First-principles data

Calculations on K<sub>2</sub>GeI<sub>2</sub>Cl<sub>2</sub> [No. 139] with r2SCAN+rVV10 yield an electron effective mass in the ab plane of 0.22 mₑ and an electron effective mass along c of 3.8 mₑ.

Calculations on Tl<sub>3</sub>InAt<sub>4</sub> [No. 139] with r2SCAN+rVV10 yield a formation energy from the elements of -0.5 eV per atom.

Calculations on RhCuSn<sub>4</sub> [No. 140] with r2SCAN yield a Sn-site V<sub>zz</sub> of -5.15 ×10²¹ V/m² and a η<sub>Q</sub>(Sn) of 0.79.

Calculations on Ba<sub>2</sub>ZnGa<sub>3</sub> [No. 69] with r2SCAN yield a 4p orbital population per Ga atom (occupied states) of 2.8 and an E<sub>F</sub>-referenced center of mass of the occupied Ga 4p partial DOS of -1.86 eV.

Calculations on VNiGa<sub>2</sub> [No. 123] with r2SCAN yield an optical reflectivity R at 450 nm of 49 %, an optical reflectivity R at 550 nm of 60 %, an optical reflectivity R at 633 nm of 59 % and an optical reflectivity R at 650 nm of 59 %.

With r2SCAN, we obtain for La2Rh3CuSi4 [P-4m2] a formation energy from the elements of -0.9 eV per atom.

With r2SCAN, we obtain for Ba2Rh2Cu [Immm] a C<sub>44</sub> of 12.4 GPa, a C<sub>55</sub> of 6.1 GPa and a C<sub>66</sub> of 18.5 GPa.

With r2SCAN+rVV10, we obtain for C<sub>6</sub>H<sub>12</sub>N<sub>4</sub>OS [No. 2] an electron DOS effective mass of 8.0 mₑ, a conduction band effective density of states N<sub>c</sub> at 300 K of 5.7e+20 cm^-3, a spacing of the two lowest CBs of 0.03 eV, a hole eff. mass of 6.9 mₑ, an effective hole mass for density of states calculations of 7.5 mₑ and an effective valence band density of states (300 K) of 5.1e+20 cm^-3.

Calculations on V<sub>13</sub>W<sub>3</sub> [No. 38] with r2SCAN yield an unscreened Drude ħω_p of 6.90 eV, a minimum unscreened ħω_p over polarizations of 6.84 eV, a lowest-energy plasmon of 10.88 eV, a solar absorptance of an opaque sample of 36 %, a light transmittance τ<sub>v</sub> of a 10 nm layer of 18 % and a width of the photon-energy range with hyperbolic dispersion of 0.00 eV.

Calculations on Ca<sub>3</sub>Ni<sub>2</sub>Al<sub>7</sub> [No. 166] with r2SCAN yield an absorption cross section per particle volume (C<sub>abs</sub>/V) for a small sphere immersed in water, 400 to 700 nm of 17 μm²/μm³ and an absorption cross section per particle volume (C<sub>abs</sub>/V) for a small sphere immersed in water, 700 to 1350 nm of 6.2 μm²/μm³.

With r2SCAN, we obtain for HfZrNb4 [F-43m] a magnetic moment per atom of 0.1 μB/atom.

Calculations on LaPd<sub>7</sub>As<sub>2</sub> [No. 139] with r2SCAN yield a DOS at the Fermi level of 0.41 per eV per atom.

Calculations on BaCuSb<sub>3</sub> [No. 63] with r2SCAN+rVV10 yield a DOS at E<sub>F</sub> with SOC of 0.41 per eV per atom.

Calculations on CsMg<sub>4</sub>Pb<sub>2</sub> [No. 166] with r2SCAN yield a Cs-site V<sub>zz</sub> of -6.12 ×10²¹ V/m², a η<sub>Q</sub>(Cs) of 0.00, a modulus of the cesium nuclear quadrupole coupling e²Qq/h of 0.508 MHz, a highest ν<sub>NQR</sub>(Cs) of 0.109 MHz, a Pb-site V<sub>zz</sub> of 4.15 ×10²¹ V/m² and a η<sub>Q</sub>(Pb) of 0.00.

With r2SCAN, we obtain for ScRh4 [I4/m] a calculated band gap of 0.0 eV.

With r2SCAN, we obtain for Rh<sub>4</sub>Ir<sub>4</sub>Pt [No. 139] a 4d orbital population per Rh atom (occupied states) of 8.1, an E<sub>F</sub>-referenced center of mass of the occupied Rh 4d partial DOS of -3.28 eV, a 5d orbital population per Ir atom (occupied states) of 7.8, an E<sub>F</sub>-referenced center of mass of the occupied Ir 5d partial DOS of -3.78 eV, a 5d orbital population per Pt atom (occupied states) of 8.8 and an E<sub>F</sub>-referenced center of mass of the occupied Pt 5d partial DOS of -4.32 eV.

Calculations on SrLaRh<sub>2</sub>O<sub>6</sub> [No. 31] with r2SCAN yield a density ρ of 7.12 g/cc.

With r2SCAN+rVV10, we obtain for Cs3LaTb2Te6 [C2/m] an electron effective mass m* of 0.49 mₑ.

Calculations on Ba<sub>2</sub>In<sub>2</sub>Bi<sub>3</sub> [No. 12] with r2SCAN+rVV10 yield a formation energy from the elements of -0.7 eV per atom.

With r2SCAN, we obtain for Na4LiReO6 [C2/m] a formation energy from the elements of -1.9 eV per atom.

Calculations on Tl<sub>4</sub>YNp<sub>3</sub>S<sub>8</sub> [No. 166] with r2SCAN+rVV10 yield an average atomic basin volume of thallium from Bader analysis of 30.1 Å³, an average atomic basin volume of yttrium from Bader analysis of 14.7 Å³, an average atomic basin volume of neptunium from Bader analysis of 20.9 Å³ and an average atomic basin volume of sulfur from Bader analysis of 28.8 Å³.

With r2SCAN, we obtain for Fe<sub>5</sub>Ni [No. 123] a magnetic moment per atom of 2.4 μB/atom.

Calculations on ZrCu<sub>2</sub>Al<sub>4</sub> [No. 11] with r2SCAN yield an Im ε<sub>inter</sub> at ħω = 3 eV of 26 and an Im ε<sub>inter</sub> at ħω = 5 eV of 9.3.

With r2SCAN, we obtain for TlCu<sub>4</sub>S<sub>3</sub> [No. 123] an Im ε<sub>inter</sub> at ħω = 0.5 eV of 2.6, an Im ε<sub>inter</sub> at ħω = 0.75 eV of 2.5, an Im ε<sub>inter</sub> at ħω = 1 eV of 3.5, an Im ε<sub>inter</sub> at ħω = 1.25 eV of 2.8, an Im ε<sub>inter</sub> at ħω = 1.5 eV of 4.3 and an Im ε<sub>inter</sub> at ħω = 2 eV of 3.2.

Calculations on Ba<sub>10</sub>N<sub>5</sub>Cl<sub>4</sub>F [No. 166] with r2SCAN+rVV10 yield an energy separation between the two highest valence bands of 0.02 eV.

With r2SCAN, we obtain for Sc<sub>4</sub>Mg<sub>5</sub>Ni<sub>2</sub> [No. 10] a real part of the relative permittivity at 633 nm of -5.8 and an imaginary part of the relative permittivity at 633 nm of 12.

Calculations on MoCr2MnB4 [Pmm2] with r2SCAN yield a Mo 4d projected DOS at the Fermi level (states/eV per Mo atom) of 0.67, a Cr 3d projected DOS at the Fermi level (states/eV per Cr atom) of 1.15, a Mn 3d projected DOS at the Fermi level (states/eV per Mn atom) of 0.55 and a B 2p projected DOS at the Fermi level (states/eV per B atom) of 0.072.

Calculations on Ac<sub>2</sub>Fe<sub>3</sub>CoSi<sub>4</sub> [No. 115] with r2SCAN yield a 6d orbital population per Ac atom (occupied states) of 2.4, an E<sub>F</sub>-referenced center of mass of the occupied Ac 6d partial DOS of -3.14 eV, a 5f orbital population per Ac atom (occupied states) of 0.5, an E<sub>F</sub>-referenced center of mass of the occupied Ac 5f partial DOS of -3.26 eV, a 3d orbital population per Fe atom (occupied states) of 6.8 and an E<sub>F</sub>-referenced center of mass of the occupied Fe 3d partial DOS of -2.27 eV.

Calculations on GdNiAl<sub>4</sub>Ge<sub>2</sub> [No. 166] with r2SCAN yield a normalized volume derivative of the magnetic moment, (V/M)(dM/dV) of 0.03 and a bulk modulus of elasticity of 93.6 GPa.

Calculations on Ba2MnBr6 [P21/c] with r2SCAN+U+rVV10 yield an electron effective mass m* of 2.60 mₑ.

With r2SCAN, we obtain for ThSi2 [P6/mmm] a G-modulus of 50.8 GPa, a modulus of elasticity in tension of 133 GPa, a Poisson's ratio (μ) of 0.31, a density ρ of 7.81 g/cc, a bulk modulus of elasticity of 114 GPa and a universal anisotropy index A^U of 1.4. Experiment gives ThSi2 (P6/mmm) a density of 7.78 g/cm³ (β, hexagonal, theoretical (X-ray) density).

Calculations on Zr2Cu2In [Cmmm] with r2SCAN yield a magnetic moment per atom of 0.0 μB/atom.